First-principles data

formula & space group & system & functional & remark & result \\
\hline
trigonal In₅GaSe₃S₃ & P3m1 & substitutional Te on the Se site (site 3 of 3), 16.7% Te & TM & - & calculated gap between the highest occupied and lowest unoccupied levels 0.057 eV \\
Al6P5Sb & P3m1 & - & rMS-RPBEl & - & calculated gap between the highest occupied and lowest unoccupied levels 0.142 eV \\
rhombohedral BaB₂VO₆ & R3̄ & substitutional Si on the B site, 1 in 8 & HSE06 & - & calculated gap between the highest occupied and lowest unoccupied levels 1.512 eV; M_tot per cell 5 Bohr magnetons; largest on-site spin moment 1.850 Bohr magnetons \\
CoSb2-type iridium pernitride & - & substitutional Cl on the N site (site 2 of 2), 1 in 32 & r2SCAN & - & calculated gap between the highest occupied and lowest unoccupied levels 0.097 eV \\
monoclinic In₄S₃Se₃ & Cm & neutral In-site vacancy (site 1 of 4), 30-atom cell & r2SCAN & - & calculated gap between the highest occupied and lowest unoccupied levels 0.325 eV \\
tetragonal Ga₂SnTe & I4̄2d & substitutional Cd on the Ga site, 12.5% Cd & WC & - & calculated gap between the highest occupied and lowest unoccupied levels 0.000 eV \\
trigonal HfZr₂SnS₈ & P3m1 & substitutional Sb on the S site (site 1 of 8), 1 in 24 & HSE06+D3(BJ) & - & calculated gap between the highest occupied and lowest unoccupied levels 0.000 eV \\
orthorhombic BaInSb & Pnma & - & PBE0 & doubtful & calculated gap between the highest occupied and lowest unoccupied levels 0.157 eV \\
orthorhombic BaGa₂Se₄ & Cccm & substitutional P on the Se site (site 1 of 2), 1 in 16 & DD-PBE0 & - & calculated gap between the highest occupied and lowest unoccupied levels 1.241 eV; M_tot per cell 1 Bohr magnetons; largest on-site spin moment 0.447 Bohr magnetons \\
monoclinic Pb₅Cd₂Se₂Te₅ & Cm & substitutional Sb on the Te site (site 4 of 5), 1 in 15 & PBEsol & - & calculated gap between the highest occupied and lowest unoccupied levels 0.000 eV \\
monoclinic HfZrSn₂S₈ & C2/m & neutral antisite Zr on the Sn sublattice, 24-atom cell & vdW-DF3-opt1 & - & calculated gap between the highest occupied and lowest unoccupied levels 0.052 eV \\
Na2LiScCl6 & R3 & neutral Li-on-Sc antisite, 40-atom cell & HSE06 & - & calculated gap between the highest occupied and lowest unoccupied levels 2.464 eV \\
monoclinic Ba₆S₅Te & C2/m & substitutional P on the Te site, 1 in 4 & r2SCAN & - & calculated gap between the highest occupied and lowest unoccupied levels 0.746 eV \\
Nb2CuAl3 & R-3m & - & HSE06 & - & calculated gap between the highest occupied and lowest unoccupied levels 0.000 eV \\
akimotoite (MgSiO3) & R-3 & Ru substituting for Si, 1 in 14 & HSE06 & - & calculated gap between the highest occupied and lowest unoccupied levels 2.533 eV; M_tot per cell 2 Bohr magnetons; largest on-site spin moment 1.595 Bohr magnetons \\
trigonal Hg₃Zn₃S₂Se₄ & P3m1 & substitutional Al on the Zn site (site 2 of 3), 1 in 12 & GAM & - & calculated gap between the highest occupied and lowest unoccupied levels 0.000 eV \\